We ran r2SCAN+rVV10 on Y impurity replacing Hf at the 180° DW on (110) in the polar o-phase (Pca2_1) of HfO2 (with the tetragonal pattern reversed and the polar layers in register, charge -1, defect at (0, 0, 0) of the non-polar parent's cell, one defect per 73 Å² of wall) and found that its smallest Y bond length, most stable domain-wall configuration is 2.17 angstrom, its net atomic charge of Y from Bader analysis, most stable site at the DW is 2.24 e, its shortest yttrium bond in the energetically preferred domain is 2.15 angstrom and its Bader atomic charge of Y in the domain where it is most stable is 2.24 e.

When Y substituting for Zr paired with an O vacancy at the 180° domain wall on (010) in polar orthorhombic (Pca2₁) ZrO2 (no sign change of the tetragonal order parameter at the wall, polar sheets in register, charge +1 defect at (x, y, z) = (0, 0, 0) and (0.25, -0.25, 0.25) of the nonpolar parent cell, 3-fold O site, one such defect every 54 Å² of wall) is calculated with r2SCAN+rVV10, the smallest Y bond length, most stable domain-wall configuration is 2.15 angstrom, the net atomic charge of Y from Bader analysis, most stable site at the DW is 2.24 e, the shortest yttrium bond in the energetically preferred domain is 2.12 angstrom and the Bader atomic charge of Y in the domain where it is most stable is 2.22 e.